First-principles data

Crystal & Space group & Theory & Remark & E_f [eV atom⁻¹] \\
\hline
V4N3 & I4/mmm & BLYP & doubtful: it includes the strain energy of another functional's geometry & -1.14 \\